Calculations on a Te substitutional on Sb (next to 1 Ga and 3 In) in AlGa<sub>3</sub>InSb<sub>5</sub> [No. 8] (substituted fraction x = 1/15) with GGA-PBE yield a unit cell dimension a of 7.784 Å, a b-axis lattice constant of 4.478 Å, an avg. dopant–NN distance (4 neighbors) of 2.888 Å and a volume change per atom of 0.824 %. Calculations on Zn<sub>3</sub>Se<sub>2</sub>S [No. 44] with GGA-PBE yield a unit cell dimension a of 3.987 Å, a b-axis lattice constant of 11.97 Å and a unit-cell edge length c of 5.635 Å. Calculations on a Nb substitutional on Ta in MoTa [No. 65] (substituted fraction x = 1/16) with GGA-PBEsol yield a unit cell dimension a of 3.199 Å, a b-axis lattice constant of 4.608 Å, a unit-cell edge length c of 4.438 Å, an avg. dopant–NN distance (8 neighbors) of 2.766 Å and a volume change per atom of -0.026 %. With GGA-PBE, we obtain for a N substitutional on O (next to 1 Mg and 3 Zn) in ZnMgO<sub>2</sub> [No. 156] (biaxial ε<sub>∥</sub> = +2.4% on (0001), 8.33% N) a unit cell dimension a of 3.379 Å, a unit-cell edge length c of 5.052 Å, an avg. dopant–NN distance (4 neighbors) of 2.018 Å and a volume change per atom of -0.218 %. Calculations on AlGa<sub>5</sub>P<sub>5</sub>As [No. 6] with LDA yield a unit cell dimension a of 6.665 Å, a b-axis lattice constant of 3.847 Å and a unit-cell edge length c of 9.414 Å. Calculations on a W substitutional on Ta (site 1 of 2) in Nb<sub>2</sub>TaN<sub>3</sub> [No. 8] (16.7% W doping) with GGA-PBE yield a unit cell dimension a of 10.71 Å, a b-axis lattice constant of 2.911 Å, a unit-cell edge length c of 8.727 Å, an avg. dopant–NN distance (6 neighbors) of 2.208 Å and a volume change per atom of -0.366 %. Calculations on a P substitutional on C (next to 6 Ta) in Ta<sub>4</sub>Zr<sub>3</sub>C<sub>7</sub> [No. 12] (14.3% P doping) with r²SCAN yield a unit cell dimension a of 14.39 Å, a b-axis lattice constant of 3.271 Å, a unit-cell edge length c of 8.093 Å, an avg. dopant–NN distance (6 neighbors) of 2.489 Å and a volume change per atom of 6.266 %. Calculations on Ge substituting for Al in InGaAl2Sb4 [P-4m2] (1 in 8) with GGA-PBE yield a unit cell dimension a of 4.489 Å, a unit-cell edge length c of 12.66 Å, an avg. dopant–NN distance (4 neighbors) of 2.765 Å and a volume change per atom of 0.808 %. Calculations on a Ga substitutional on Ge in CdGeO<sub>3</sub> (cadmium metagermanate) [No. 167] (substituted fraction x = 1/8) with r²SCAN yield a unit cell dimension a of 5.289 Å, a unit-cell edge length c of 12.97 Å, an avg. dopant–NN distance (6 neighbors) of 1.984 Å and a volume change per atom of 0.910 %. With r²SCAN, we obtain for Zn<sub>3</sub>Ni<sub>3</sub>Ge<sub>2</sub> [No. 25] a unit cell dimension a of 4.267 Å, a b-axis lattice constant of 5.329 Å and a unit-cell edge length c of 4.465 Å. With GGA-PBEsol, we obtain for Al<sub>2</sub>InSb<sub>2</sub>As [No. 156] a unit cell dimension a of 4.347 Å and a unit-cell edge length c of 10.59 Å. Calculations on Pb<sub>2</sub>Mo [No. 153] with GGA-PBEsol yield a unit cell dimension a of 5.439 Å and a unit-cell edge length c of 7.564 Å.